## InPdLa (P-62m), (11-21) slab
RPBE results
RPBE adsorption energy of CH3: 0.66 eV

## Pt3Pr3Sb4 (I-43d), (110) slab
RPBE results
RPBE adsorption energy of CH3: 0.83 eV

## Ag13Ni48Ge17 (P3), (0001) slab, slab: large
RPBE results
RPBE adsorption energy of CH3: 1.04 eV

## Dy2Pt6Ga (C2/m), (010) surface
RPBE results
RPBE adsorption energy of CH3: 0.49 eV

## Sn4AuNi2 (R-3m), (10-11) slab
RPBE results
RPBE adsorption energy of CH3: 0.83 eV

## Sn3PbIr2Ge2 (P21), (100) slab
RPBE results
RPBE adsorption energy of CH3: 1.03 eV